First-principles data

We ran PBEsol+D3 on the (10-10) surface of InAl2P2As (space group P63mc) (10.4 Å film) and found that its electron affinity is 3.98 eV.
When the (101̄0) facet of rhombohedral KFrI₂ (space group R3̄m) (12.0 Å film) is calculated with HISS, the electron affinity is 1.86 eV.
We ran HISS on the (100) facet of orthorhombic Ag₃AsS₄ (silver thioarsenate) (space group Pmn2₁) (15.5 Å film) and found that its electron affinity is 4.07 eV.
When the (110) facet of monoclinic AgScF₄ (space group P2₁/c) (9.7 Å film) is calculated with HISS, the electron affinity is 3.39 eV.
When the (101̄1) facet of trigonal Bi₂Zn₂Ca (space group P3̄m1) (7.0 Å film) is calculated with PBEsol, the electron affinity is 4.26 eV.
When the (100) facet of orthorhombic Hg₂CdS₃ (space group Imm2) (6.2 Å film) is calculated with r²SCAN, the electron affinity is 4.43 eV.
When a sheet of Si2Se is calculated with SCAN, the electron affinity is 4.67 eV.
When the (010) facet of orthorhombic SrLiAs (space group Pnma) (9.0 Å film) is calculated with r²SCAN, the electron affinity is 1.80 eV.
When a sheet of InGeTe3 (space group P-31m) (4 layers) is calculated with HSE06+D3(BJ), the electron affinity is 4.44 eV.
We ran r²SCAN on the (001) surface of Ge3Si2 (space group I41/amd) (7.0 Å film, hydrogen-capped) and found that its electron affinity is 3.19 eV.
We ran PBEsol on the (100) facet of orthorhombic Pb₃O₄ (red lead) (space group Pbam) (17.0 Å film) and found that its electron affinity is 4.88 eV.
When the (010) facet of monoclinic RbCsHOCl (space group Cm) (6.5 Å film) is calculated with PBEsol, the electron affinity is 1.76 eV.
We ran r²SCAN on the (112̄0) facet of trigonal CdTlSbBr₆ (space group P312) (10.7 Å film) and found that its electron affinity is 3.85 eV.
We ran HISS on the (100) facet of tetragonal Hg₄CdSSe₄ (space group I4̄m2) (4.3 Å film) and found that its electron affinity is 3.94 eV.
We ran BLYP on the (001) facet of monoclinic AuCsSe₃ (space group C2/c) (3.5 Å film) and found that its electron affinity is 2.36 eV.
When the (112̄0) facet of trigonal ZnCd₂MgSe₄ (space group P3m1) (4.2 Å film) is calculated with HISS, the electron affinity is 3.26 eV.
When the (100) surface of Cs2PbF2Cl2 (space group I4/mmm) (9.7 Å film) is calculated with LDA, the electron affinity is 1.97 eV.
We ran TM on a two-dimensional structure of rhombohedral Cu₂TeBr₆ (space group R3̄) (1 layer) and found that its electron affinity is 4.28 eV.
When the (010) surface of CsRb4F5 (space group C2/m) (8.0 Å film) is calculated with r2SCAN+D3(BJ)-ATM, the electron affinity is 0.37 eV.
We ran r²SCAN on the (001) surface of monoclinic Y2O3 (space group C2/m) (22.5 Å film) and found that its electron affinity is 1.27 eV. Measurements on Y2O3 (Ia-3) find an electron affinity of 1.84 eV.
We ran r²SCAN on the (100) facet of monoclinic NiYF₅ (space group C2/c) (8.1 Å film) (remark: not the ground state) and found that its electron affinity is 4.94 eV.
When a (10-10) film of Na3Ba3As2Bi (about 7 Å thick (on the ordered crystal's own axes)) is calculated with HISS, the electron affinity is 1.76 eV.
When the (001) facet of monoclinic CuRbTe₃ (space group C2/c) (3.8 Å film) is calculated with HSE06, the electron affinity is 3.81 eV.
When the (100) facet of orthorhombic Al₂InAs₃ (space group Pmn2₁) (4.1 Å film) is calculated with PBEsol, the electron affinity is 3.76 eV.
We ran r2SCAN+rVV10 on the (101) facet of tetragonal GeSi₂ (space group I4₁/amd) (15.2 Å film, hydrogen-capped) and found that its electron affinity is 3.61 eV.
When the (010) facet of monoclinic Pb₆S₅Te (space group C2/m) (12.8 Å film) is calculated with sX-LDA, the electron affinity is 3.47 eV.
We ran PBEsol on the (010) facet of orthorhombic Ga₃PAs₂ (space group Cmc2₁) (10.2 Å film) and found that its electron affinity is 3.95 eV.
We ran r2SCAN-L on a thin film exposing the (100) face of ZnHgS₂ (about 10 Å thick (on the ordered crystal's own axes), with Te for the outermost S) and found that its electron affinity is 3.97 eV.
When a sheet of GaSe2 (space group P-1) (2 layers) is calculated with LDA, the electron affinity is 4.39 eV.
We ran PBEsol on a thin film exposing the (101) face of RbIF (about 8 Å thick (on the ordered crystal's own axes), with Na for the outermost Rb) and found that its electron affinity is 3.62 eV.
We ran r2SCAN+D3(BJ)-ATM on the (101̄1) facet of ecandrewsite (zinc metatitanate) (16.7 Å film) and found that its electron affinity is 3.70 eV.
When a Br atom occupying an I lattice site in a sheet of PtAcI (5.56% Br) is calculated with HSE12, the electron affinity is 3.95 eV.